Simulation summary

* Zn4TeSeS2 [P-4m2], 1 + 1 superlattice: PBEsol theoretical energy band gap 0.88 eV
* PtO2, isolated sheet: HSE06@PBE theoretical energy band gap 3.22 eV
* InSe, isolated sheet: HSE06 theoretical energy band gap 2.46 eV
* ordered Ba0.5Sr0.5Mo0.5W0.5O3 [P4/mmm, #123], periodic 2/2 multilayer: PBEsol theoretical energy band gap 0.00 eV
* LuLaGeI2, isolated sheet, parallel-stacked bilayer, I on top of I: PBEsol+D3(BJ) (remark: doubtful: the gap is so narrow that the bands may be crossed or inverted) theoretical energy band gap 0.07 eV
* Sb2Te3, isolated sheet: PBE+D3(BJ) theoretical energy band gap 0.76 eV
* ZrSSe, isolated sheet, double layer, interlayer rotation 180°, Se at the S top site: PBE+D3(BJ) theoretical energy band gap 0.43 eV
* chalcopyrite MgGeAs2: HSE06@PBE theoretical energy band gap 1.42 eV
* SnS2, isolated sheet, parallel-stacked bilayer, S on top of S: PBE+D3(BJ) theoretical energy band gap 1.50 eV
* InGaAl2AsP2Sb [Pm], 3 + 3 superlattice: r2SCAN theoretical energy band gap 0.56 eV
* fcc Sn: LDA theoretical energy band gap 0.00 eV [measured: Sn (α (gray tin)): band gap 0.0 eV]
* ordered MnAs0.5P0.5 [P21/c, #14], periodic 2/2 multilayer: WC theoretical energy band gap 0.00 eV
* Al2InPAs2 [Imm2, #44]: PBE0@PBE theoretical energy band gap 2.66 eV
* PtS2, isolated sheet, parallel-stacked bilayer, S on top of Pt: MS2 theoretical energy band gap 1.43 eV
* Zn4Ni2PtPd [Pmmm, #47], periodic 1/1 multilayer: PBEsol theoretical energy band gap 0.00 eV
* rutile TiO2: PBE0 theoretical energy band gap 4.02 eV [measured: band gap 3.0 eV (rutile, bulk)]